Calculated properties

## interstitial Mo in amorphous TiSi₂O₆, mean of per-cell minimum-energy sites
PBEsol on r2SCAN geometries results
remark: not checked against measurements; a learned potential made the glass; charge or spin leaves the guest in some cells; an electronic state is unsure
donor level (+1/0) above Ev: 2.96 eV

## Si(100)-(2×1), with one Br on each dimer atom, etch step (*Si)2SiBr2 + H2O(g) → (*Si)SiBr2(OH) + *SiH (H2O breaking the Si-Si back bond; once the site has reacted with 1 Br2), 1.18 nm² cell
r2SCAN+rVV10 results
remark: this method missed its lab check on barriers; includes the strain of a crowded layer; one ligand starts as a bridge to another atom; other bonds change too
Ea (from the adsorbed state): 0.59 eV
energy of the transition state with respect to the infinitely separated reactants: 0.35 eV
ΔE‡_rev: 1.83 eV
largest energy rise from any state to a later one on the reaction profile (overall barrier): 0.59 eV

## Pd₂Al₃ (space group #164), Oᵢ-V_Al complex, Al(1a) vacancy
DFT-r2SCAN results
remark: only metastable, as the same atoms are lower as a pair
relaxation volume in a 180-site supercell: 2.8 Å^3
d_min(defect–Al): 1.82 Å
offset of the O atom from the centre of the vacant lattice site: 2.47 Å
Bader charge on the O point-defect atom: -1.72 e

## uncovered (0001) face of cobalt, surface Co atom (bonded to H and 9 Co; level with the adsorbate-free surface's top heavy atom; one of 2 alike) beside the adsorbed product of the step B2H6 → H* + B2H5* (B2H6 dissociates at its B-H bond), adsorbate coverage of 1.19 per nm²
PBEsol ΔSCF on r2SCAN+rVV10 geometries results
remark: its lab check passed, but had no case like this; its calibration, in a metal, may not carry over; the product may have lower forms; about the mean of a spin-split line
Co 2p3/2 core-level binding energy relative to EF (calibrated against one experimental peak): 778.18 eV

## HfSiO₄ in the amorphous state, reaction Si-O + NH3 → Si-NH2 + H-O of one molecule with one Si-O bond, attack on Si bonded to 4 O, cleaving one typical 1.62 Å bond to O that bridges 2 Si at 138°
r2SCAN+rVV10 results
remark: barely checked against measurements; a learned potential made the glass; other bonds change too; probably about 0.2 eV too low, to judge by coupled cluster on molecules; the search is unsure in glasses with a metal; includes the molecule's move from another atom, where it may react more easily
transition-state energy above the molecule's lowest state beside the bond: 2.39 eV

## uncovered (0001) face of ruthenium, band of the Zn-C stretch of CH2 bonded to C and Zn (one mode per cell) at the reacting site after the step ZnEt2 → ZnEt* + Et*, cell area 1.0 nm²
rev-vdW-DF2 results
remark: the product may have lower forms
⟨d⟩ of the stretching bonds: 1.975 Å

## substitutional P on a Si site at the C54 TiSi₂(001)/bilayer graphene coincidence interface, substituting on the most compressed Si site, one solute atom per 0.59 nm², matched at 1:4 surface cells, rotated by 0.1°, graphene strained by -2.8% and -3.4%, with a the shortest axis and c the longest
r2SCAN+rVV10 results
remark: not checked against measurements; an idealized interface, with no sites tried inside the graphene
segregation energy E_seg (zero: solute substituting in bulk TiSi₂, negative: bound): 0.17 eV

## Ge, Bi_Ge-V_Ge complex, at the measured lattice, charge 0, spin 1/2, about Cs symmetry, nucleus: Ge with 4 Ge at 2.45 to 2.46 Å, 4.18 Å from the atom with the most spin, mean of 2 alike
DD-PBE0 on HSE06 geometries results
remark: probably depends on the cell's size; sensitive to the k-mesh; rough, as it's sensitive to the k-mesh; the isotropic part lacks core polarization
isotropic component of the germanium-73 hyperfine tensor: -3.02 MHz
⁷³Ge dipolar hyperfine constant T (A∥ = a_iso + 2T): -1.76 MHz

## AlN(101̄0) surface with each top-layer Al capped by one OH and each top-layer N by one H, band of the bend of OH bonded to Al (mixed with the Al-O stretch of OH bonded to Al; 3 modes per cell) at the reacting site before the step O-H* + Hf(NMe2)4 → O-Hf(NMe2)3* + HNMe2, cell area 0.9 nm²
r2SCAN+rVV10 results
band composition (share of the assigned motion): 62 %

## Al/1T-ZrS₂ monolayer (single adatom)
DFT-PBEsol results
remark: the same calculation in r2SCAN+rVV10 missed its lab check on metal adatoms
E_ads (vs. isolated atom, negative = bound): -3.162 eV

## α-cristobalite SiO₂(101) surface with 4.9 single silanol groups per nm², band of the torsion of OH bonded to Ru (mixed with the torsion of OH bonded to Si; one mode per cell) at the reacting site after the step O-Ru(C5H5)* + H2O → O-Ru(OH)* + CpH (earlier: RuCp2 binds at O-H and loses Cp as CpH), cell area 1.6 nm²
DFT-PBEsol results
remark: such values missed their lab check in r2SCAN+rVV10; the product may have lower forms; less sure, as it couples to atoms that were held
harmonic frequency ω: 445 cm⁻¹

## sapphire (Al₂O₃), C_Al-La_Al complex, charge -1, C1 symmetry, local vibrational mode: the highest of 2
PBEsol at r2SCAN's lattice results
remark: its lab check passed, but had no case like this
harmonic frequency ω: 1087 cm⁻¹

## clean Si(001)-2×1, with its top layer of Ge, neutral S atom on Si's site, 2.36 nm² cell
r2SCAN+rVV10 results
remark: includes a rearrangement of the surface
mean nearest-neighbour S–host distance in the fourth atomic layer, below a dimer row: 2.30 Å

## o-HfO₂ (space group #29), Zr_Hf, charge -1, spin 1/2, about C1 symmetry, nucleus: Hf with 7 O at 2.06 to 2.22 Å, 3.51 Å from the atom with the most spin
PBEsol on HSE06 geometries results
remark: the electron may be partly the host's own
spin density integrated over the atom's Voronoi cell: 0.021 electrons

## 4H-SiC, Ga_Si-S_C complex, 4H polytype, charge 0, spin 1/2, on the hexagonal site of C and the hexagonal site of Si, about C1 symmetry, nucleus: C with 4 Si at 1.84 to 1.89 Å, 1.84 Å from the atom with the most spin
DFT-HSE06 results
remark: may not be the lowest state of this charge; the cell is far too small for this state; sensitive to the k-mesh; rough, as it's sensitive to the k-mesh
A_iso(¹³C): 41.4 MHz
dipolar part of the ¹³C hyperfine interaction, (A∥ − A_iso)/2: -0.66 MHz

## GaAlSb2 (space group P-4m2), As on Ga's site, an ordered alloy
DFT-HSE06 results
zero-phonon line (ZPL) for electron capture at q = +1: 0.58 eV
reorganisation energy λ for electron capture by a centre of charge +1: 0.07 eV
emission maximum assuming radiative electron capture by a center of charge +1: 0.51 eV
PL FWHM (300 K, electron capture, initial charge +1): 0.14 eV

## aqueous complexation reaction [Ce(H₃SiO₄)(H₂O)₇]³⁺ + H₃SiO₄⁻ = [Ce(H₃SiO₄)₂(H₂O)₆]²⁺ + H₂O, ligand, in any protonation state: silicate
PBE0-D3(BJ)/SMD//B3LYP-D4 with no outer waters results
remark: the same calculation in ωB97M-V/SMD missed its lab check; the method's mean absolute error on like measurements is 10.0 log units
log10 of the stability constant at 25 °C: 21.2

## beta-Ga₂O₃ (C2/m) containing 3.2×10²¹ tantalum atoms per cubic centimeter in place of 8.33% of its gallium atoms, ordered array of neutral impurities, 6 nearest-neighbor O, pure host's r2SCAN lattice, local symmetry Cs, spin-orbit coupling neglected
HSE06 on r2SCAN geometries results
remark: not checked against measurements; dopant states pin the Fermi level, so the carrier count is an estimate
calculated majority-channel Ta d gap-level centroid, E − E_VBM: 4.05 eV
calculated E_min(Ta d, majority spin, gap) − E_VBM: 3.78 eV
calculated E_top of the majority-spin Ta d gap level − E_VBM: 4.34 eV
occupation of the majority-spin Ta d level in the band gap: 100 %
localisation on the Ta atom of the majority-spin in-gap Ta d band: 77 %

## 1T-PtS₂ monolayer, free-standing, with adjacent upper-face and lower-face S vacancies at minimum separation and one Cd atom, at the lowest-energy site
r2SCAN+rVV10 results
normal distance to the central plane of the 2D layer: 1.73 Å
QTAIM charge of Cd: 0.77 e
Hirshfeld spin moment of Cd: 0.00 Bohr magnetons
total spin moment M_tot: 0.0 Bohr magnetons
closest Cd–Pt distance: 2.62 Å
closest Cd–S distance: 2.62 Å

## uncovered (111) face of copper, band of the N-C stretch of C bonded to two C and N (mixed with the C-C stretch of CH bonded to two C; one mode per cell) at the reacting site after the step aniline → NHPh* + H* (aniline dissociates at a bond to H), cell area 0.9 nm²
DFT-PBEsol results
remark: not checked against measurements; the product may have lower forms
IR band intensity per simulation cell (electric field along the surface normal): 1.7 km/mol

## monoclinic Ga₂O₃, In_Ga-Zn_Ga complex, charge 0, spin 1/2, on the Ga site with 4 O at a mean 1.84 Å and the Ga site with 6 O at a mean 2.00 Å, about Cs symmetry, nucleus: O with 2 Ga at 1.80 to 1.88 Å and 1 Zn at 1.88 Å, 2.98 Å from the atom with the most spin, mean of 2 alike
DFT-HSE06 results
¹⁷O HFC principal value Aii (lowest in magnitude): 1.03 MHz
¹⁷O HFC principal value Aii (second largest in magnitude): 1.15 MHz
largest-magnitude principal value of the ¹⁷O hyperfine tensor: -9.96 MHz
core-polarization contribution to the ¹⁷O isotropic hyperfine coupling constant: 2.84 MHz

## monoclinic ZrO₂, N_O, O site in a shell of 3 Zr, mean radius 2.09 Å, charge states +4 and +3 with net moments of 1 μB and 0 μB respectively, the +4 state being metastable
DFT-r2SCAN results
remark: it has rearranged away from the named sites; one charge is never the lowest (negative U); the spin is unsure; the host also self-traps holes; such energies were too low in their lab check
vertical photoionization energy for hole emission from charge state +4: 1.90 eV

## In-on-Hf substitutional defect near the amorphous HfO₂/amorphous InGa₃Zn₂O₈ heterointerface, a-HfO₂ side, 5.7 Å from interface 2, site with 7 O nearest neighbors
DFT-r2SCAN results
remark: one site in one model; a metastable level in HSE06; the glass itself may hold the carrier; involves a charge at which the stack's own anions bond to each other; not converged with the cell's size; the same calculation in HSE06 missed its lab check
(+1/0) charge transition level above the VBM of amorphous InGa₃Zn₂O₈: 0.50 eV

## bixbyite In2O3, Er on In's site, C2-symmetric In site, charge +2, no free-carrier scattering, 1e20 defects/cm³
HSE06 (partly with r2SCAN force constants) + T-matrix and Boltzmann transport results
remark: the same calculation in r2SCAN missed its lab check on dopants that give free carriers; the defect's scattering is probably a little low
κL (300 K, defect IFC perturbation only): 11.1 W m-1 K-1